Calculations on RuSeTe (100) (Pmn21) (film thickness 9.8 Å) with GGA-PBE yield a surface energy of 1.1 J/m2.
With GGA-PBE, we obtain for β-trigermanium tetranitride (0001) (film thickness 6.2 Å) an electron affinity of 5.1 eV.
Calculations on ordered Sn0.5Ge0.5O (P4mm) with DFT-LDA yield a bulk modulus of 55 GPa.
With PET-OMAD-S (machine-learned potential), we obtain for Ga3CdPt2 (Pn-3m) a volume of 18 Å³/atom.